GaBr (C2/m) was studied in r2SCAN+rVV10 shifted to the HSE06 gap, where its computed blueshift of the absorption onset from the bandgap equals 0.30 eV, its photon energy hν at the 10 per micron onset of direct absorption equals 1.49 eV and its maximum theoretical PV efficiency for a 0.5-micrometer-thick absorber (direct absorption only) equals 24.1 %.

Y₂AgZnAs₂O₂ (P4̄m2, #115) was studied in DFT (r2SCAN), where its width of the photon-energy range with hyperbolic dispersion equals 0.92 eV and its mean interband ε″ (800–2500 nm) equals 5.2.

Within r2SCAN+U, BaCo₂(PO₄)₂ (P3̄, #147) is found to have a net magnetic moment μ of 0.00 μB/atom.

SrMgF4 (I41/a) was studied in DFT (r2SCAN), where its valence-band hole effective mass within the ab plane equals 11 m_0 and its hole effective mass along the c axis equals 20 m_0.